Crystal  Case  Method  Remark  Initial-state chemical shift of the O 1s binding energy from its mean in the defect-free film [eV]  O 1s BE shift (initial state only, same atom, defective minus pristine) [eV]
am-InGaZnO4  O atom (bonded to 4 Zn; 2.85 Å from the defect) at an O vacancy holding one H (charge -1; as H on metal; the missing O was bonded to 1 Ga and 2 Zn; nearest metals Zn at 1.9 Å, Ga at 2.0 Å, Zn at 2.1 Å, Ga at 2.6 Å and Zn at 2.9 Å)  r2SCAN  not checked against measurements; a learned potential made the glass; metals trap two of the electrons, and in HSE06 such forms are almost never as stable as charge +1; includes a lasting rearrangement of the glass; without the cell's charged background, about 0.2 eV higher per unit of positive charge; with the core hole its sign may differ  -0.10  0.14